* cotunnite (PbCl₂) (Pnma, #62): PET-OMAD-S (machine-learned potential) bulk modulus B 25 GPa [measured: bulk modulus = 34 GPa]